Calculated properties

ωB97M-V//ωB97X-D3(BJ) run on dissociation of Pt(C2H4)(CO)2⁺ into Pt(C2H4)(CO) and CO⁺ in the gas phase (remark: not checked against measurements) finished: dissociation energy at 0 K = 7.25 eV
ωB97M-V//ωB97X-D3(BJ) run on the gas-phase dissociation SeH(SMe)⁺ → SeH⁺ + SMe (remark: not checked against measurements) finished: dissociation energy at 0 K = 3.76 eV
ωB97M-V//ωB97X-D3(BJ) run on gas-phase dissociation Zr(NH2)(NMe2)⁺ → Zr(NH2)⁺ + NMe2 (remark: not checked against measurements) finished: dissociation energy at 0 K = 4.11 eV
ωB97M-V//ωB97X-D3(BJ) run on BCl⁻ + O dissociation channel of isolated BOCl⁻ (remark: not checked against measurements) finished: dissociation energy at 0 K = 8.43 eV
ωB97M-V//ωB97X-D3(BJ) run on gas-phase dissociation TaCl5(SMe2)⁺ (in loosely held pieces) → TaCl5⁺ + Me2S (remark: not checked against measurements; DFT may falsely share the charge between the ion's pieces) finished: dissociation energy at 0 K = 2.29 eV
ωB97M-V//ωB97X-D3(BJ) run on gas-phase dissociation Hdmae⁺ → (CH3)2NCH2CH2 + OH⁺, parent molecule: 2-dimethylaminoethanol (remark: not checked against measurements) finished: dissociation energy at 0 K = 9.45 eV
ωB97M-V//ωB97X-D3(BJ) run on gas-phase dissociation SiCl2(OtBu)⁺ → SiCl(OtBu)⁺ + Cl (remark: not checked against measurements) finished: dissociation energy at 0 K = 4.54 eV
ωB97M-V//ωB97X-D3(BJ) run on gas-phase dissociation HfCl2(OiPr)⁻ → HfCl2 + OiPr⁻ (remark: not checked against measurements) finished: dissociation energy at 0 K = 4.40 eV
ωB97M-V//ωB97X-D3(BJ) run on gas-phase dissociation Ti(vinyl)(OMe)3⁻ → Ti(vinyl)(OMe)2⁻ + OCH3 (remark: not checked against measurements; a ground state's spin is unsure) finished: dissociation energy at 0 K = 4.38 eV
ωB97M-V//ωB97X-D3(BJ) run on gas-phase dissociation HNMe2⁺ → NHMe⁺ (rearranged) + CH3, parent molecule: dimethylamine (remark: not checked against measurements) finished: dissociation energy at 0 K = 1.18 eV
ωB97M-V//ωB97X-D3(BJ) run on the gas-phase dissociation GeCl2⁻ → GeCl⁻ + Cl (remark: not checked against measurements) finished: dissociation energy at 0 K = 4.27 eV
ωB97M-V//ωB97X-D3(BJ) run on gas-phase dissociation Mo(NMe2)4⁻ → Mo(NMe2)3⁻ + NMe2 (remark: not checked against measurements; the ion is at best metastable) finished: dissociation energy at 0 K = 2.63 eV
ωB97M-V//ωB97X-D3(BJ) run on gas-phase dissociation ZrCl3(dmp)⁻ → ZrCl2(dmp) + Cl⁻, dmp: 3-dimethylaminopropyl (remark: not checked against measurements) finished: dissociation energy at 0 K = 2.23 eV
ωB97M-V//ωB97X-D3(BJ) run on SbH2⁺ → H⁺ + SbH in the gas phase (remark: not checked against measurements) finished: dissociation energy at 0 K = 7.45 eV
ωB97M-V//ωB97X-D3(BJ) run on gas-phase dissociation SnMe3F⁻ → SnMe3⁻ + F (remark: not checked against measurements; the ion is at best metastable; a dipole-bound anion wouldn't show in this basis) finished: dissociation energy at 0 K = 3.57 eV
ωB97M-V//ωB97X-D3(BJ) run on RuBr(CO)3⁻ + Br dissociation channel of isolated RuBr2(CO)3⁻ (remark: not checked against measurements) finished: dissociation energy at 0 K = 2.57 eV
ωB97M-V//ωB97X-D3(BJ) run on gas-phase dissociation NiH(dmap)⁻ → NiH + dmap⁻, dmap: 1-dimethylamino-2-propoxo (remark: not checked against measurements) finished: dissociation energy at 0 K = 2.67 eV
ωB97M-V//ωB97X-D3(BJ) run on gas-phase elimination of atomic iodine from C2H5I⁺ yielding C2H5⁺, parent molecule: iodoethane (remark: not checked against measurements) finished: dissociation energy at 0 K = 1.15 eV
ωB97M-V//ωB97X-D3(BJ) run on gas-phase dissociation SiF3(OEt)⁻ → SiF2(OEt)⁻ + F (remark: not checked against measurements; the ion is at best metastable; a dipole-bound anion wouldn't show in this basis) finished: dissociation energy at 0 K = 4.10 eV
ωB97M-V//ωB97X-D3(BJ) run on unimolecular decomposition GeBrI3⁻ → I⁻ + GeBrI2 in vacuum (remark: not checked against measurements) finished: dissociation energy at 0 K = 1.90 eV
ωB97M-V//ωB97X-D3(BJ) run on gas-phase dissociation ZnCl(OtBu)⁻ → ZnCl⁻ + OtBu (remark: not checked against measurements) finished: dissociation energy at 0 K = 2.23 eV
ωB97M-V//ωB97X-D3(BJ) run on formation of the NH2⁻ fragment ion from gas-phase SnF(NH2)⁻ by neutral loss of SnF (remark: not checked against measurements) finished: dissociation energy at 0 K = 3.20 eV
ωB97M-V//ωB97X-D3(BJ) run on unimolecular decomposition NbF2Cl2⁻ → Cl⁻ + NbF2Cl in vacuum (remark: not checked against measurements; a ground state's spin is unsure) finished: dissociation energy at 0 K = 2.46 eV
ωB97M-V//ωB97X-D3(BJ) run on dissociation of gaseous SnH(CF3)⁻ into SnH⁻ and CF3 (remark: not checked against measurements) finished: dissociation energy at 0 K = 3.04 eV
ωB97M-V//ωB97X-D3(BJ) run on AlFI2⁺ → F⁺ + AlI2 in the gas phase (remark: not checked against measurements) finished: dissociation energy at 0 K = 14.13 eV
ωB97M-V//ωB97X-D3(BJ) run on the gas-phase dissociation GeFCl⁺ → GeCl⁺ + F (remark: not checked against measurements) finished: dissociation energy at 0 K = 2.02 eV
ωB97M-V//ωB97X-D3(BJ) run on gas-phase dissociation WCl5(SMe2)⁻ → WCl4(SMe2)⁻ + Cl (remark: not checked against measurements; far from the other functionals) finished: dissociation energy at 0 K = 3.75 eV
ωB97M-V//ωB97X-D3(BJ) run on gas-phase dissociation MoCl3(NEt2)⁺ → MoCl3⁺ + NEt2 (remark: not checked against measurements) finished: dissociation energy at 0 K = 4.40 eV
ωB97M-V//ωB97X-D3(BJ) run on gas-phase dissociation HfCp2Me2⁻ → HfCp2Me⁻ + CH3 (remark: not checked against measurements; more diffuse functions might bind the anion more; the ion is at best metastable) finished: dissociation energy at 0 K = 2.72 eV
ωB97M-V//ωB97X-D3(BJ) run on gas-phase dissociation ZnEt2(NH3)⁺ → ZnEt2 + NH3⁺ (remark: not checked against measurements) finished: dissociation energy at 0 K = 3.23 eV
ωB97M-V//ωB97X-D3(BJ) run on cleavage of free MoO(OH)2⁺ into MoO(OH) and OH with the charge remaining on MoO(OH) (remark: not checked against measurements) finished: dissociation energy at 0 K = 4.25 eV
ωB97M-V//ωB97X-D3(BJ) run on gas-phase dissociation InEt(hmds)⁺ → In(hmds) + C2H5⁺, hmds: bis(trimethylsilyl)amido (remark: not checked against measurements) finished: dissociation energy at 0 K = 2.94 eV